Simulation summary

rev-vdW-DF2 gives Mo(NH2)Br4* → Mo(HBr)(NH)Br3* on the Mo/N-terminated β-Mo2N(001) surface (remark: this method missed its lab check) an activation energy from the adsorbed reactant of 1.69 eV.
r2SCAN+rVV10//rev-vdW-DF2 predicts that the reaction Ru(acac)2(CO)2* → Ru(CH3C(O)CHC(CH2)O)(acac)(CO)2* + H* on Ru(0001) precovered with 7.5 H per nm² (1.59 nm² cell, acac: acetylacetonate) (remark: the same calculation in rev-vdW-DF2 missed its lab check on clean surfaces' barriers) has an activation energy from the adsorbed reactant of 0.05 eV and a transition-state energy relative to that on the clean surface, both referenced to the gas phase of 0.46 eV.
RPBE//rev-vdW-DF2 gives the reaction Rh(cyclo[CH2CH2CHCHCH2CHCHCH])(Cp)* → Rh(Cp)* + cyclo[CH2CH2CHCHCH2CHCHCH]* on Rh(211) (remark: the barrier may be far too high, as the path may not begin at the reactant's lowest pose) an activation energy from the adsorbed reactant of 0.90 eV.
rev-vdW-DF2 gives the Mo(CH2CHCH2)(CO)2* fragmentation step giving Mo(CH2CHCH2)(CO)* + CO* on an Mo(110) slab (remark: this method missed its lab check) an activation energy from the adsorbed reactant of 0.32 eV.
optB88-vdW//rev-vdW-DF2 gives the reaction cyclo[C(CH3)(O)CHCHCHCH]* → (MeCp)* + O* on Ir(111) (remark: the same calculation in rev-vdW-DF2 missed its lab check) an activation energy from the adsorbed reactant of 0.90 eV.
RPBE//rev-vdW-DF2 predicts that the NiSi(010) surface step CH3C(O)CHC(CH2)O(ad) → CH2C(O)CHC(CH2)O(ad) + H(ad) (Ni/Si-terminated, cell edges b < a < c) has an activation energy from the adsorbed reactant of 1.10 eV.
r2SCAN+rVV10//rev-vdW-DF2 gives H–P bond cleavage in PH* to form H* and P* on Ni-terminated δ-Ni2Si(100) (axis convention b < a < c) (remark: the same calculation in rev-vdW-DF2 missed its lab check) an activation energy from the adsorbed reactant of 0.09 eV.
rev-vdW-DF2 predicts that the reaction CF2C(O)CHC(CF3)O* → CF2C(O)CHC(CF2)O* + F* on Cu(111) (remark: this method missed its lab check) has an activation energy from the adsorbed reactant of 0.85 eV.
rev-vdW-DF2 predicts that Ta(NH)F4* → TaF4* + NH* on the N-terminated ε-TaN(10-11) surface (remark: this method missed its lab check) has an activation energy from the adsorbed reactant of 0.49 eV.
RPBE//rev-vdW-DF2 gives the reaction AlH2(CH3CH(CH3)O)* → AlH2* + CH3CH(CH3)O* on Al-terminated Al3Ti(110) an activation energy from the adsorbed reactant of 0.53 eV and an E_TS − E(gas-phase reactant) of -1.04 eV.
optB88-vdW//rev-vdW-DF2 predicts that the reaction cyclo[CH2CH2CH2CHCH]* → cyclo[CH2CH2CHCHCH]* + H* on Al-terminated γ-TiAl(110) (remark: the same calculation in rev-vdW-DF2 missed its lab check) has an activation energy from the adsorbed reactant of 1.19 eV and an E_TS − E(gas-phase reactant) of 0.59 eV.
rev-vdW-DF2 gives the reaction cyclo[CH2CH2CH2CH2CHCH]* → cyclo[CH2CH2CH2CHCHCH]* + H* on Si-terminated C49-TiSi2(021) (axes a < c < b) (remark: this method missed its lab check) an activation energy from the adsorbed reactant of 1.08 eV and an E_TS − E(gas-phase reactant) of -0.11 eV.